Within r²SCAN+rVV10, a (100) slab of Ca₅P₃ [Cmcm] is found to have a γ_surf of 0.5 J m-2.